* Tl3ClBr2 (P-6m2), (0001) biaxial strain ε∥ = -2.4%, ordered-cell indexing: GGA-PBE a-axis length 4.476 Å, length of lattice vector c 12.51 Å
* BN, Se_N in a sheet, 1 of 16 replaced: GGA-PBE a-axis length 2.513 Å, geometric thickness (center to center of the outermost atoms) 1.822 Å, average bond length at the dopant site (3 nearest neighbors) 2.064 Å, change in the in-plane area per atom 0.122 %